Computed values

crystal; space group; theory; result
O3-KCrO2; -; r²SCAN+U with the gap of HSE06, with independent particles; "k_film(193 nm) 0.52; film RI at 193 nm 2.66"
BaGeS3; P2_1/c, no. 14; r²SCAN with the gap of HSE06, with independent particles; "k_film(193 nm) 1.36; film RI at 193 nm 2.86"
Mn2Rh; Cmcm, no. 63; r²SCAN, with independent particles; "k_film(193 nm) 1.98; film RI at 193 nm 0.98; film thickness required to reach an optical density of 3 at 193 nm 57 nm"
Sc2SiS; Cmcm, no. 63; r²SCAN, with independent particles; "k_film(193 nm) 1.92; film RI at 193 nm 2.08"
Sr2Rh3Sb; R-3m, no. 166; r²SCAN, with independent particles; "k_film(193 nm) 1.45; film RI at 193 nm 1.45; film thickness required to reach an optical density of 3 at 193 nm 75 nm"
Ni9In3H2; P-3m1, no. 164; r²SCAN, with independent particles; "k_film(193 nm) 1.66; film RI at 193 nm 1.91"
L12 UIr3; -; r²SCAN, with independent particles; "k_film(193 nm) 3.37; film RI at 193 nm 1.53"
Sm2Ru; Pnma, no. 62; r²SCAN, with independent particles; "k_film(193 nm) 2.11; film RI at 193 nm 1.06; film thickness required to reach an optical density of 3 at 193 nm 53 nm"
Ca7Ge3P2; Cmmm; r²SCAN, with independent particles; "k_film(193 nm) 1.39; film RI at 193 nm 1.02"
Ta6Ga5; P6_3/mmc, no. 194; r²SCAN, with independent particles; "k_film(193 nm) 2.35; film RI at 193 nm 2.16; film thickness required to reach an optical density of 3 at 193 nm 44 nm"
La2Ru2Si2C; C2/m; r²SCAN, with independent particles; "k_film(193 nm) 1.95; film RI at 193 nm 1.77; film thickness required to reach an optical density of 3 at 193 nm 55 nm"
MgZrAl2; P4/mmm, no. 123; r²SCAN, with independent particles; "k_film(193 nm) 2.81; film RI at 193 nm 1.15; film thickness required to reach an optical density of 3 at 193 nm 39 nm"